| Crystal | System | Theory | Remark | Result |
|---|---|---|---|---|
| the gas-phase dissociative electron attachment e⁻ + 1-C6H12 → CH3CH2CH2CHCHCH2⁻ + H | parent molecule: 1-hexene | PBE0-D3(BJ)//ωB97X-D3(BJ) | not checked against measurements | thermochemical onset at 0 K 2.94 eV |
| *CH3NCH2 + *O → *CH3NCH + *OH on Mo(111) | - | rev-vdW-DF2 | this method missed its lab check | activation energy E_a (reference: reactants adsorbed separately) 1.03 eV |
| gaseous Ag(allyl) | - | PBE0-D3(BJ) | - | magnitude of the dipole moment 2.36 D; HOMO level -5.59 eV; calculated H-L gap 3.50 eV; zero-point correction 181.3 kJ/mol; standard molar entropy at 298 K 322 J/(mol K); harmonic frequency of the mode with the highest IR intensity 894 cm⁻¹ |
| hydroxylated (-111) surface of monoclinic HfO2, bearing 2.3 terminal and 2.3 bridging OH groups per square nanometre | reaction O-H* + MoF6 → O-MoF5* + HF (first ligand exchange), 1.31 nm² cell | transition-state theory on ωB97M-V//r2SCAN+rVV10 | r2SCAN+rVV10 missed its lab check on barriers; other bonds change too | log10[k(100 °C)/s⁻¹], starting from the adsorbed state 1.8; log10[k(200 °C)/s⁻¹], starting from the adsorbed state 4.3; log10[k(300 °C)/s⁻¹], starting from the adsorbed state 5.9; log10[k(400 °C)/s⁻¹], starting from the adsorbed state 7.0 |
| O vacancy close to the interface between SiO2 and 4H-SiC(1-100) | 5.5 Å into the amorphous SiO2 from interface 2, at a site bonded to 2 Si, Fermi level at the VBM of 4H-SiC, against O2 molecules | DFT (r2SCAN) | one site in one model; not checked against measurements | formation energy, charge state +2 5.40 eV; formation energy, charge state +1 5.99 eV; formation energy, charge state 0 5.57 eV |
| (0001)-oriented AlN whose top aluminum layer is 75% OH-capped and 25% H2O-capped | etch step *Al + *OH + HBr(g) → *Al-Br + H2O(g) (HBr turning OH into H2O), 1.00 nm² cell | rev-vdW-DF2//r2SCAN+rVV10 | not checked against measurements; other bonds change too; the polar slab has an unscreened field; the surface is metastable, as it has a lower form | net energy change from isolated reactants to isolated products -0.25 eV; relative energy of the adsorbed product state (separated reactants = 0) -0.48 eV; desorption energy of the gas-phase product 0.23 eV |
| amorphous Ga-Zn mixed oxide with a molar Ga-to-Zn ratio of 1:1 | Zn atom (bonded to 5 O; to 4 O without the defect; 2.17 Å from the defect) at an O vacancy (charge +2; the missing O was bonded to 1 Ga and 3 Zn; nearest metals Ga at 2.1 Å, Zn at 2.2 Å, Zn at 2.2 Å, Zn at 2.2 Å and Ga at 3.0 Å) | HSE06 on r2SCAN geometries | such values missed their lab check; a learned potential made the glass; includes a lasting rearrangement of the glass | ⁶⁷Zn NQCC (C_Q) 28.6 MHz |
| gas-phase protolysis Rh(Me-amd)(CO)2 + HI → RhI(CO)2 + HMe-amd | HMe-amd: N,N'-dimethylacetamidine, Me-amd: N,N'-dimethylacetamidinate | PBE0-D3(BJ)//ωB97X-D3(BJ) | the same calculation in ωB97M-V missed its lab check on transition metals' reaction enthalpies | ΔH of reaction at 298 K 11.7 kJ/mol |
| junction of (0001)-oriented hcp titanium with (110)-oriented bcc tungsten | listed from the bottom up, matched at 14:15 surface cells, strained by up to 1%, close-packed rows parallel | r2SCAN + Landauer transport | this method missed its lab check; an idealized interface; may not be converged | area-normalized resistance 2.84 fΩ m²; ⟨R⟩ for electrons impinging from the bottom Ti lead 65.3 %; average probability that an electron coming from the upper W is reflected 70.5 %; conductance per area from the Landauer formula 0.2389 ×10¹⁵ S/m² |
| amorphous indium gallium zinc oxide with an atomic ratio of In:Ga:Zn = 2:1:1 | Ga atom (bonded to 4 O at 1.82 to 1.86 Å), defect-free, quenched sample 1 | DFT (r2SCAN) | such values missed their lab check; a learned potential made the glass | NQCC C_Q for Ga-71 -15.0 MHz; quadrupole asymmetry parameter η 0.77 |
| β-Si3N4(10-10) with 4.5 NH2 and 4.5 NH per nm² | etch step (*N)3Si(NH2) + HF(g) + HF(g) → (*N)2SiF(NH2) + *NH + HF(g) (HF breaking the Si-N back bond, with a second HF as the proton's relay), 1.32 nm² cell | RPBE//r2SCAN+rVV10 | not checked against measurements; a lower adsorbed state, with the proton already passed, may exist; a proton is already shared or passed in the adsorbed state | total binding energy of the two coadsorbed reactants relative to the free molecules and surface (negative if bound) -1.26 eV |
| clean C54-TiSi2(001) | reaction Ru(tmm)(CO)3 → Ru(tmm)(CO)2* + CO* (Ru(tmm)(CO)3 = tricarbonyl(trimethylenemethane)ruthenium) at a full inhibitor layer of (dimethylamino)trimethylsilane (bound by SiMe3(NMe2) → SiC3H9* + C2H6N*; 1.3 per nm²), 1.57 nm² cell, gas at 10 Pa | transition-state theory on r2SCAN+rVV10 | not checked against measurements; from a constrained structure, not a true saddle; the inhibitors move aside, over an unknown barrier; the product can fall back, so it assumes a further step that takes 1 s; the slab has a lower form; with estimated vibrations | log10(r_net / s⁻¹) per site at 150 °C, competing reactions neglected -1.7; log10(r_net / s⁻¹) per site at 250 °C, competing reactions neglected -4.3; log10(r_net / s⁻¹) per site at 350 °C, competing reactions neglected -6.1 |